Computed values

| Crystal | Symmetry | System | Functional | Remark | Result |
|---|---|---|---|---|---|
| a-In-Ga-O (cation ratio In:Ga = 3:1) | - | O atom (bonded to 4 In; 3.18 Å from the defect) at an O vacancy (charge +2; the missing O was bonded to 2 In and 1 Ga; nearest metals Ga at 2.0 Å, In at 2.5 Å, In at 3.0 Å, In at 3.2 Å and Ga at 3.4 Å) | r²SCAN | not checked against measurements; a learned potential made the glass; includes a lasting rearrangement of the glass; without the cell's charged background, about 0.2 eV higher per unit of positive charge; with the core hole its sign may differ | ΔEB(O 1s, initial state) with respect to the pristine-film O average 0.07 eV; initial-state O 1s core-level binding energy shift relative to the same atom in the defect-free structure -0.06 eV |
| diffusion of Ru along the Σ11 (113)[1-10] symmetric tilt GB in fcc Ir | - | - | GGA-PBEsol | the same calculation in r2SCAN missed its lab check | diffusion barrier of the Ru_IrV_Ir pair along [1-10] 1.33 eV; diffusion barrier of the Ru_IrV_Ir pair along [33-2] 2.69 eV |
| Si-rich a-SiN:H with 13 at.% H (Si52N56H16 model) | - | one H2 molecule, at one cell's bottleneck, in a ring of 7 Si and 6 N atoms, centred 1.87 Å from the nearest atom of the undisturbed glass, closest contact H to Si 1.97 Å, at the transition state | r2SCAN+rVV10 | the glass is a bond-switching model | harmonic vibrational frequency of the guest's highest mode with the glass atoms frozen 4140 1/cm; 2nd largest harmonic wavenumber of the guest species with the host immobilized 1140 1/cm; 3rd highest harmonic frequency from the guest-only partial Hessian 740 1/cm; harmonic vibrational frequency of the guest's 4th highest mode with the glass atoms frozen 570 1/cm; harmonic vibrational frequency of the guest's 5th highest mode with the glass atoms frozen 280 1/cm |
| hydroxylated wurtzite ZnO(0001) (5.6 bridging OH nm⁻²) | - | reaction O-In(acac)2* + H2O → O-In(OH)(acac)* + Hacac (co-reactant's ligand exchange; following O-H* + In(acac)3 → O-In(acac)2* + Hacac; the grafted In is bonded to one O and one OH of the surface), lateral cell area of 1.08 nm² | HSE06-D3(BJ)//r2SCAN+rVV10 | r2SCAN+rVV10 missed its lab check on barriers; a lower path may exist; the polar slab has an unscreened field | activation barrier from an intermediate 1.03 eV; transition state energy with respect to the isolated reactants -0.08 eV; activation energy of the reverse reaction starting from an intermediate 1.00 eV; effective energy barrier including the desorption step (largest climb from any state to any later state) 1.88 eV |
| GaN(11-20) surface without adsorbates | - | reaction Mg(C5H5)2(g) → MgC5H5* + C5H5* (dissociative adsorption; MgC5H5 goes to the Ga atom and C5H5 to the N atom) at two top atoms that face each other across a trough (bare Ga and bare N), lateral cell area of 1.14 nm² | ωB97M-V//r2SCAN+rVV10 | r2SCAN+rVV10 missed its lab check on barriers; a higher saddle may lie on the way; a lower path may exist; crowded by its periodic images; one fragment hasn't reached its own site; the saddle covers only a later part of the step | surface reaction barrier from the adsorbed reactant, E_act 3.10 eV; transition state energy with respect to the isolated reactants 1.12 eV; ΔE‡_overall, largest rise from any state to a subsequent one 3.10 eV |
| the reaction Mo(NH)(PF3)4* → Mo(NH)(PF3)3* + PF3* on Mo/N-terminated β-Mo2N(001) | - | - | rev-vdW-DF2 | this method missed its lab check; a bond is so stretched that an adsorbate may be little more than its pieces; further bonds break past the saddle; the top lies below the separated reactants or products | activation energy (Ea) relative to the adsorbed reactant state -0.01 eV |
| aqueous conversion of [Cd(C2H4NO2)(OH)(H2O)4] (octahedral, singlet, ligand bound by 1 amine N) to [Cd(C2H4NO2)(OH)(H2O)2] (trigonal bipyramidal, singlet, ligand bound by 1 amine N and 1 carboxyl O) | - | balanced by liquid water; ligand, in any protonation state: glycinate | PBE0-D3(BJ)/SMD//B3LYP-D4 with no outer waters | not checked against measurements | ΔG° at 25 °C -28.2 kJ mol⁻¹ |
| zincblende SZn | #216 | P in an interstitial position, growth conditions chosen to minimise the dopant's formation energy, P chemical potential 0 eV referenced to the element | r2SCAN with HSE06 band edges | a lower state may be missing; an unsure finite-size correction; not checked against measurements | E_form at the VBM (q = +3) 1.42 eV |
| amorphous In-Ga oxide (In:Ga = 1:5) | - | O atom (bonded to 1 In and 2 Ga; 3.29 Å from the defect) at interstitial H (charge -1; as H on metal; nearest metals Ga at 1.6 Å, In at 2.1 Å, Ga at 3.0 Å, Ga at 3.0 Å and Ga at 3.3 Å) | HSE06 on r2SCAN geometries | such values missed their lab check; a learned potential made the glass; usually not the lowest form at this charge | oxygen-17 quadrupolar coupling C_Q 6.54 MHz |
| a-GeSe2 | - | reaction Se-Se + HBr → Se-Br + H-Se of one molecule with one Se-Se bond, at one 2.36 Å bond picked as typical, with the attacked Se bonded to 1 Ge and 1 Se, and the leaving Se to 1 Se and 1 Ge at an angle of 101° to the bond | r2SCAN+rVV10 | this method missed its lab check on reaction energies; a learned potential made the glass | ΔE_rxn (vs. free molecule + empty glass, negative = favourable) 0.32 eV |
| O6Pb2TiZr | #160 | Se replacing O, Wyckoff 9b, coordination shell 1 × Ti and 1 × Zr, mean distance 2.05 Å | r²SCAN | - | nearest-neighbour Se–O distance, charge state +6 1.74 Å; off-center displacement of Se (charge state +6) 2.06 Å; nearest-neighbour Se–Ti distance, charge state 0 2.37 Å; off-center displacement of Se (charge state 0) 0.30 Å |
| clean α-Al2O3(1-102) slab | - | S atom (in SH; bonded to H, and to Al of the surface; accepting an H bond from O) of reacted H2S (split into SH (on Al) and H (on O)), areal coverage of 0.82 per square nanometer | PBEsol ΔSCF on r2SCAN+rVV10 geometries | not checked against measurements; other products may be lower | S 2p3/2 XPS peak shift in binding energy, referenced to S with 2 bonded H neighbours in H2S vapour -3.08 eV |
| rutile GeO2 (P42/mnm) doped with Hf on 2.08% of the Ge sites (7.5×10²⁰ cm⁻³) | - | neutral dopants on a regular lattice, r2SCAN cell of the dopant-free crystal, SOC off | r²SCAN | the same calculation in HSE06 missed its lab check | theoretical doping-induced band gap change between the host-like band edges 0.109 eV |
| gaseous Hf(OMe)4(NCMe) | - | name: (acetonitrile)tetramethoxohafnium | B2GP-PLYP-D3(BJ)//ωB97X-D3(BJ) | not checked against measurements; the ion may have a lower form | EA_adiab 0.20 eV |
| the gas-phase oxidative addition Pt(CH3)2(cod) + PH3 → PtH(CH3)2(PH2)(cod) | - | cod: 1,5-cyclooctadiene | ωB97M-V//ωB97X-D3(BJ) | this method missed its lab check on transition metals' reaction enthalpies; a species has a lower, rearranged form; the path may end in a higher isomer of the product | ΔH of reaction at 298 K 42.5 kJ mol⁻¹; ΔrG(100 °C, 1 bar) 104.1 kJ mol⁻¹; ΔrG(200 °C, 1 bar) 120.7 kJ mol⁻¹; ΔrG(300 °C, 1 bar) 137.1 kJ mol⁻¹; ΔrG(400 °C, 1 bar) 153.4 kJ mol⁻¹ |
| reaction H2* + Br* → HBr* + H* on Si/Ti-terminated C54-TiSi2(131) (axes a < b < c) | - | - | harmonic transition-state theory on rev-vdW-DF2 | this method missed its lab check on barriers; DFT didn't follow the whole path | lg(kf/s⁻¹) at 200 °C, site-normalised, unit coverages -4.7; lg(kf/s⁻¹) at 300 °C, site-normalised, unit coverages -1.7; lg(kf/s⁻¹) at 400 °C, site-normalised, unit coverages 0.4; log10 of the site-normalized backward rate constant in s⁻¹ at unit coverages, 300 °C 12.2 |